Crystal & Symmetry & Case & Functional & Result \\
\hline
Ba4SSe3 & Pmmm & - & DD-r2SCANH & calculated widest gap near the Fermi level 3.568 eV; calculated gap between filled and empty levels 3.568 eV \\
stannite-type SnCdCu$_{2}$Se$_{4}$ & - & iron replacing tin, sublattice concentration 1/4 & PET-OMat-S (machine-learned potential) & substitution energy 0.93 eV \\